tetragonal BaTi2SnO6 (P4/mmm)
functional: DFT (PBEsol)
remark: doubtful
effective mass of electrons: 0.61 m0

rhombohedral GaAl3O6 (R3), -2.4% equibiaxial strain in (0001)
functional: DFT (PBE)
effective mass of electrons: 0.39 m0

orthorhombic Ge3TiO8 (Cmmm)
functional: AM05+U
remark: doubtful: it relaxed to a cell whose proportions differ from the given one's by over 8%
effective mass of electrons: 0.19 m0

orthorhombic LaPb2NbO6 (Amm2)
functional: DFT (PBE)
effective mass of electrons: 0.59 m0

tetragonal NaNbO2S (P4/mmm), at 15 gigapascals
functional: optB88-vdW
remark: doubtful
effective mass of electrons: 0.23 m0

brookite TiO2, uniaxially strained by -1.5% along [010]
functional: DFT (PBE)
effective mass of electrons: 1.50 m0
observed: unstrained TiO2 (anatase, I41/amd): electron mass = 1 m_e (smallest effective mass, slightly oxygen-deficient)

ScTeCl, nanosheet, -2% uniaxial strain along the shortest lattice vector
functional: DFT (LDA)
effective mass of electrons: 0.91 m0

ZnSn3O4 (P4mm), at 1.5 GPa
functional: r²SCAN+rVV10
effective mass of electrons: 0.49 m0

I-AuBr (I41/amd), +2.4% shear strain between [001] and [100]
functional: PBE+D3(BJ)
effective mass of electrons: 0.19 m0

tetragonal La2AsF2Cl (P4mm)
functional: DFT (r2SCAN)
effective mass of electrons: 0.32 m0

monoclinic Cu2Al2Se3Te (C2), uniaxially strained by +1.6% along [100]
functional: DFT (PBE)
effective mass of electrons: 0.11 m0

CdZn3O4 (Amm2)
functional: PW91
effective mass of electrons: 0.11 m0

rhombohedral CsK3Cl4 (R-3m), uniaxially strained by -2.4% along [11-20]
functional: DFT (PBE)
effective mass of electrons: 0.45 m0

zhangpeishanite (BaFCl), uniaxially strained by +1% along [110]
functional: DFT (PBE)
effective mass of electrons: 0.57 m0

orthorhombic MgZn2O3 (Imm2)
functional: DFT (r2SCAN)
effective mass of electrons: 0.27 m0

orthorhombic HfZr3O8 (Pmm2), uniaxially strained by -1.6% along [010]
functional: DFT (PBEsol)
effective mass of electrons: 0.80 m0

tetragonal GeSi2 (I-4m2)
functional: DFT (PBEsol)
remark: doubtful
effective mass of electrons: 0.26 m0

rhombohedral NaLiTaNbO6 (R3), +1.5% (0001) biaxial strain, out-of-plane dimension fixed
functional: DFT (PBE)
effective mass of electrons: 1.18 m0

SnSi5C6 (P3m1), -3% uniaxial strain along [11-20]
functional: DFT (PBE)
remark: doubtful: the gap is so narrow that the bands may be inverted
effective mass of electrons: 0.43 m0

BAl3As4 (Amm2), -1.5% biaxial strain in the (100) plane
functional: DFT (LDA)
effective mass of electrons: 0.17 m0

MoO3, nanosheet, ε_biax = +0.75% in plane
functional: DFT (PBEsol)
effective mass of electrons: 0.63 m0

In2Ge2O7 (Fd-3m)
functional: rev-vdW-DF2
effective mass of electrons: 0.19 m0

tetragonal SrCaSn2O6 (P4/mmm)
functional: DFT (r2SCAN)
effective mass of electrons: 0.24 m0

ZrTiO4 (P-4m2), on the lattice of GeTiO4
functional: DFT (PBEsol)
remark: doubtful
effective mass of electrons: 1.09 m0